How well do first-principles methods describe γ-MnS?

Electronic dielectric constant
- measured: 6 (γ)
- calculated, r2SCAN and HSE06: 5.02
- calculated, HSE06, on the structure from r2SCAN+rVV10: 5.08
- calculated, hybrid DFT (HSE06): 5.02
- calculated, r2SCAN shifted to the HSE06 gap: 5.11